Simulation summary

Ca0.875Gd0.125TiO3 in Pnma, orthorhombic, substitutionally disordered alloy; r²SCAN+U; mean absolute spin magnetic moment within Gd atomic spheres 6.86 μ_B; mean absolute spin magnetic moment within Ti atomic spheres 0.10 μ_B
CuMg4O5 in I4/mmm, tetragonal, (101) surface plane, half a plane of Cu termination above O; r2SCAN meta-GGA; isotropic part of the surface stress tensor (positive for tension) 0.1 N/m
Ba3GeO in I4/mcm, (100) surface, ending in Ba over BaGeO, from the bulk band edges; r²SCAN+rVV10 (remark: The ionisation energy lies outside the usual range, so it may be wrong); EA 1.46 eV
CaGeO3 in I41/a, O vacancy, site 16f at 0.07 0.33 0.03; DD-RSH-CAM (remark: further charges may be stable); (0/2+) CTL above the VBM 4.27 eV; (0/2+) CTL below the CBM 2.13 eV
beta-TaON in P21/c, C on N's site; HSE06 hybrid DFT; (2+/3+) CTL above the VBM 1.40 eV; (2+/3+) CTL below the CBM 1.75 eV
silver fluoborate in Pnma, orthorhombic, (100) surface plane, F termination above 2 F (out of 3 F), B, F (out of 3 F), Ag and F, from the bulk band edges; r2SCAN meta-GGA; IP 9.25 eV
CaZnO2 in Pna21, orthorhombic, (010) surface plane, O termination above CaZn, O and CaZnO; r2SCAN meta-GGA; ESS − EV (filled surface states) 0.12 eV; isotropic part of the surface stress tensor (positive for tension) 0.6 N/m
LaIrGe3 in I4mm, tetragonal, (001) surface plane, La termination above Ge and, on the other side, Ir termination above 2 Ge; r2SCAN meta-GGA; averaged surface energy E_surf 1.57 J m⁻²; mean surface stress (fxx + fyy)/2 (tension positive) -0.1 N/m
B82-Zr2Al in P63/mmc, hexagonal, (0001) surface plane, Zr termination above ZrAl and, on the other side, ZrAl termination above Zr; r2SCAN meta-GGA; averaged surface energy E_surf 1.94 J m⁻²; mean surface stress (fxx + fyy)/2 (tension positive) 1.8 N/m
Ti0.242Sn0.758Se2 in P-3m1, trigonal, substitutionally disordered alloy; r²SCAN+rVV10; average nearest-neighbor distance d(Sn–Se) 2.71 Å; average nearest-neighbor distance d(Ti–Se) 2.60 Å
Sr4AlRuO8 in Cmmm, orthorhombic, (010) surface plane, 2 O termination above 2 Sr, from the bulk band edges; HSE06 hybrid DFT; EA 1.96 eV
Ag2InGaTe2Se2 in C2, monoclinic, (110) surface plane, Se termination above In, from the bulk band edges; HSE06 hybrid DFT; IP 5.80 eV